{"compound": "MgRuIn", "space_group": "Amm2", "method": "HSE", "remark": "without LO-TO splitting", "highest-frequency Γ mode without LO–TO splitting [cm-1]": 338}
{"compound": "Zr4AsSe5", "space_group": "No. 12", "method": "MACE-MPA-0 (machine-learned potential)", "remark": "without LO-TO splitting", "highest-frequency Γ mode without LO–TO splitting [cm-1]": 230}
{"compound": "Hf4Zn2Cd5", "space_group": "No. 10", "method": "GGA-PBEsol", "remark": "without LO-TO splitting", "highest-frequency Γ mode without LO–TO splitting [cm-1]": 206}
{"compound": "Fe3Tl2B2", "space_group": "No. 65", "method": "MACE-MPA-0 (machine-learned potential)", "remark": "without LO-TO splitting", "highest-frequency Γ mode without LO–TO splitting [cm-1]": 817}